{"compound": "orthorhombic Th2Tl2Au2Se5S", "space_group": "Amm2, No. 38", "method": "DFT-PBEsol", "hole mass (harmonic mean over directions) [m_e]": 0.574, "median energy of the optical transitions [eV]": 3.837, "energy of mixing from ThTlAuSe3 and ThTlAuS3 in the Cmcm structure [meV/atom]": 0.572}
{"compound": "tetragonal gold tin antimonide (AuSn5Sb4)", "space_group": "I4/mmm, No. 139", "method": "vdW-DF2", "density of states within about 0.4 eV of the Fermi level [states/eV per atom]": 0.502}
{"compound": "tetragonal lanthanum vanadium nitride (La3V2N6)", "space_group": "I4/mmm, No. 139", "method": "DFT-PBEsol", "energy of formation [eV/atom]": -1.44}
{"compound": "WP2", "space_group": "Cmc21", "system": "(100) surface, 4.7 Å film", "method": "DFT-PBEsol", "work function [eV]": 4.66}